Computed values

Calculations on MnFe2Ni9 in Cmmm with revTPSS yield an average DOS within approximately ±0.4 eV of the Fermi level of 0.691 states/eV per atom, a degree of spin polarisation around EF of -42.23 % and a maximum local spin moment of 3.370 μ_B.
With rev-vdW-DF2, we obtain for FeCl2 in C2/m (biaxially strained by -1.5% in the (001) plane) (remark: not the ground state; doubtful) an average DOS within approximately ±0.4 eV of the Fermi level of 0.919 states/eV per atom.
With LDA, we obtain for Re2SSe3 in P-3m1 an average DOS within approximately ±0.4 eV of the Fermi level of 0.677 states/eV per atom.
With r²SCAN, we obtain for Au2CuSn3 in P63/mcm (under biaxial strain of +3% in the (0001) plane, other dimensions fixed) an average DOS within approximately ±0.4 eV of the Fermi level of 0.355 states/eV per atom.
Calculations on Ta2WRu9 in P4/mmm (+1% biaxial strain in the (001) plane) with PBEsol yield an average DOS within approximately ±0.4 eV of the Fermi level of 1.026 states/eV per atom, an elastic strain energy of 4.059 meV atom⁻¹ and an average in-plane normal stress (+ tensile, − compressive) of 4.339 GPa.
Calculations on CoAg in P63/mmc (ferromagnetic) with PBEsol yield an average DOS within approximately ±0.4 eV of the Fermi level of 1.138 states/eV per atom, a degree of spin polarisation around EF of -73.22 % and a maximum local spin moment of 1.766 μ_B.
Calculations on Mo2C in Pbcn (-1.5% uniaxial strain along [100]) with PBE yield an average DOS within approximately ±0.4 eV of the Fermi level of 0.572 states/eV per atom, an elastic strain energy of 2.757 meV atom⁻¹ and a uniaxial tensile stress (negative in compression) of -4.686 GPa.
Calculations on Ru5Co in P-3m1 (biaxially strained by +3% in the (0001) plane) with WC yield an average DOS within approximately ±0.4 eV of the Fermi level of 1.018 states/eV per atom, a degree of spin polarisation around EF of -7.24 % and a maximum local spin moment of 1.262 μ_B.
Calculations on cubic BaFeO3 (ferromagnetic) with BLYP yield an average DOS within approximately ±0.4 eV of the Fermi level of 0.289 states/eV per atom, a degree of spin polarisation around EF of -20.00 % and a maximum local spin moment of 3.071 μ_B.
Calculations on HfNb3S8 in I-42m (keeping the HfZr3S8 lattice) with PBE (remark: doubtful) yield an average DOS within approximately ±0.4 eV of the Fermi level of 0.797 states/eV per atom.
Calculations on Ru3PtNi3Ge4 in P3m1 (under biaxial strain of -2.25% in the (0001) plane, other dimensions fixed) with r²SCAN yield an average DOS within approximately ±0.4 eV of the Fermi level of 0.631 states/eV per atom.
With revPBE, we obtain for Li2Fe3NbO8 in R-3m (remark: not the ground state) an average DOS within approximately ±0.4 eV of the Fermi level of 0.331 states/eV per atom, a degree of spin polarisation around EF of 0.19 % and a maximum local spin moment of 3.959 μ_B.
Calculations on MgCo6Ge3Si3 in P-6m2 (pressure: 3 GPa) with optB88-vdW yield an average DOS within approximately ±0.4 eV of the Fermi level of 0.505 states/eV per atom.
Calculations on Mo4AlS8 in F-43m (-0.75% biaxial strain in the (001) plane) with PBE (remark: doubtful: the average over energy may be far from the value at the Fermi level itself, and can even change the other way) yield an average DOS within approximately ±0.4 eV of the Fermi level of 0.370 states/eV per atom.
Calculations on Li3Ni3TeO8 in R-3m (under biaxial strain of -2.4% in the (0001) plane, other dimensions fixed) with PBEsol yield an average DOS within approximately ±0.4 eV of the Fermi level of 0.236 states/eV per atom, a degree of spin polarisation around EF of 81.78 %, a maximum local spin moment of 1.260 μ_B, an elastic strain energy of 13.22 meV atom⁻¹ and an average in-plane normal stress (+ tensile, − compressive) of -8.799 GPa.
With TPSS, we obtain for HfTaAlC in P-6m2 an average DOS within approximately ±0.4 eV of the Fermi level of 0.298 states/eV per atom.
With PBEsol, we obtain for MoSe3 in Imma an average DOS within approximately ±0.4 eV of the Fermi level of 0.635 states/eV per atom.
Calculations on HfZrN2 in Fdd2 with PBE yield an average DOS within approximately ±0.4 eV of the Fermi level of 0.254 states/eV per atom.
Calculations on TiCo6Ge6 in P6/mmm (under biaxial strain of +2% in the (11-20) plane, other dimensions fixed) with PBE yield an average DOS within approximately ±0.4 eV of the Fermi level of 0.929 states/eV per atom, an elastic strain energy of 13.84 meV atom⁻¹ and an average in-plane normal stress (+ tensile, − compressive) of 7.598 GPa.
With PBEsol, we obtain for VW4Ge3Si7 in Cm (biaxially strained by -3.6% in the (100) plane) an average DOS within approximately ±0.4 eV of the Fermi level of 0.231 states/eV per atom, an elastic strain energy of 64.08 meV atom⁻¹ and an average in-plane normal stress (+ tensile, − compressive) of -22.32 GPa.
Calculations on CSi5 in C2/m with PBEsol yield an average DOS within approximately ±0.4 eV of the Fermi level of 0.091 states/eV per atom.
Calculations on Cd2TeSe in P4mm with vdW-DF-cx (remark: doubtful) yield an average DOS within approximately ±0.4 eV of the Fermi level of 0.296 states/eV per atom.
With PW91, we obtain for rhombohedral Bi (remark: doubtful) an average DOS within approximately ±0.4 eV of the Fermi level of 0.181 states/eV per atom.
Calculations on LiCdC12 in P6/mmm with LDA yield an average DOS within approximately ±0.4 eV of the Fermi level of 0.137 states/eV per atom.
With MS2, we obtain for ZrTa3Nb4N8 in P3m1 (pressure: 3 GPa) an average DOS within approximately ±0.4 eV of the Fermi level of 0.221 states/eV per atom.
Calculations on W2TiIrO8 in Cmm2 with PW91 yield an average DOS within approximately ±0.4 eV of the Fermi level of 0.386 states/eV per atom.
With PBE, we obtain for MoCoAl10 in R-3 (uniaxial [1-100] strain of -1.5%, laterally clamped) an average DOS within approximately ±0.4 eV of the Fermi level of 0.451 states/eV per atom.
With PBE, we obtain for Ni2HgSe3 in P-3m1 an average DOS within approximately ±0.4 eV of the Fermi level of 0.299 states/eV per atom.
Calculations on Hf3Ni4 in R-3 with r²SCAN yield an average DOS within approximately ±0.4 eV of the Fermi level of 0.596 states/eV per atom.
With PBE, we obtain for TaW3GeSi7 in Cm (uniaxial [010] strain of +4.5%, laterally clamped) (remark: doubtful: the average over energy may be far from the value at the Fermi level itself, and can even change the other way) an average DOS within approximately ±0.4 eV of the Fermi level of 0.223 states/eV per atom.
Calculations on W3SnS5Se3 in P3m1 with GFN1-xTB (tight binding) (remark: doubtful: it relaxed to a cell whose proportions differ from the given one's by over 8%) yield an average DOS within approximately ±0.4 eV of the Fermi level of 0.114 states/eV per atom.
With PBE, we obtain for TaFeGe in P-62m (without spin polarization) an average DOS within approximately ±0.4 eV of the Fermi level of 0.780 states/eV per atom.